DFT results

Q: What does DFT-r2SCAN give for a neutral missing Pd atom (next to 4 Ga, 2 Mg and 6 Pd) in tetragonal MgPd5Ga2 in I4/mmm, tetragonal (32-atom cell, from the pure elements)?
A: The E_form is 1.50 eV.